Computed values

| crystal | space group | method | plasma energy in r2SCAN, with any correction for spin-orbit coupling [eV] |
|---|---|---|---|
| Hf<sub>2</sub>Ti<sub>2</sub>N<sub>3</sub> (hafnium titanium nitride) | C2/m, #12 | the bands' velocities (r²SCAN, with PBEsol's spin-orbit correction) | 3.69 |
| intermetallic Ti<sub>2</sub>Re | P-3m1, #164 | the bands' velocities (r²SCAN, with PBEsol's spin-orbit correction) | 4.28 |
| AuSb<sub>3</sub> (gold antimonide) | R-3m, #166 | the bands' velocities (r²SCAN, with PBEsol's spin-orbit correction) | 8.40 |
| Pd<sub>3</sub>Pb<sub>2</sub>Sb (palladium lead antimonide) | Cmc2<sub>1</sub>, #36 | the bands' velocities (r²SCAN, with PBEsol's spin-orbit correction) | 3.74 |